First-principles data

When HfTiTe6 (Pm, No. 6) is calculated with rVV10, the lowest optical-branch frequency at the BZ center (negative for an imaginary mode) is 31.87 cm-1.